Within r2SCAN, Al₃Ba₂Ir₂ (C2/m, monoclinic) is found to have a resistivity–mean free path product along the worst axis of 33.6 ×10⁻¹⁶ Ω m².
Ca₂LiRh₃ (R3̄m, rhombohedral) was studied in r2SCAN, where its color coordinate L* equals 82, its CIE a* equals -3, its colour coordinate b* equals 1 and its CIE 1976 a,b chroma equals 3.